DFT results

## gaseous TiCl2(OEt), name: dichloro(ethoxo)titanium
ωB97M-V//ωB97X-D3(BJ) results
energy of the relaxed cation relative to the cation at the neutral geometry: -0.34 eV

## B-doped Σ9 (114)[1-10] symmetric tilt grain boundary of fcc Ir, one solute per 1.25 nm² of boundary area
DFT (r2SCAN) results
remark: not checked against measurements; the parted cell's thin grains changed as it relaxed
surface segregation energy from an interstitial site in bulk Ir, solute at its most stable site on either fracture surface (negative if bound): -2.39 eV